DFT results

Crystal, Case, Method, Remark, Result
amorphous In-Ga-Zn oxide (In:Ga:Zn = 2:3:1), "Ga atom (bonded to 5 O; 3.83 Å from the defect) at an O vacancy with one H 2.5 Å away (charge -1; as H on metal; the missing O was bonded to 2 Ga and 1 Zn; the metals nearest to the vacant site are Ga at 1.4 Å, Zn at 1.6 Å, Ga at 2.9 Å, Ga at 3.4 Å and Zn at 3.4 Å)", r²SCAN, "such values missed their lab check; a learned potential made the glass; metals trap two of the electrons, and in HSE06 such forms are almost never as stable as charge +1", quadrupole interaction constant C_Q of the ⁷¹Ga nucleus -12.1 MHz; ηQ 0.69
amorphous In-Ga-Zn oxide (In:Ga:Zn = 1:4:1), "Ga atom (bonded to 5 O; 3.24 Å from the defect) at an O vacancy holding one H (charge +1; as H on metal; the missing O was bonded to 1 In, 1 Ga and 1 Zn; nearest metals Ga at 1.9 Å, In at 2.1 Å, Zn at 2.2 Å, Ga at 3.5 Å and Zn at 3.6 Å)", HSE06 on r2SCAN geometries, such values missed their lab check; a learned potential made the glass, quadrupole interaction constant C_Q of the ⁷¹Ga nucleus -11.2 MHz
a-Ga₂O₃, "Ga atom (bonded to 5 O at 1.87 to 2.02 Å), non-defective cell, melt-quench realization 5", r2SCAN with semicore states, such values missed their lab check; a learned potential made the glass, quadrupole interaction constant C_Q of the ⁷¹Ga nucleus 12.3 MHz
non-crystalline Ga-Zn oxide of metal composition Ga:Zn = 2:1, "Ga atom (bonded to 5 O at 1.83 to 2.18 Å), non-defective cell, melt-quench realization 5", r2SCAN with semicore states, "such values missed their lab check; a learned potential made the glass; the sign means little, as η is near 1", quadrupole interaction constant C_Q of the ⁷¹Ga nucleus 19.7 MHz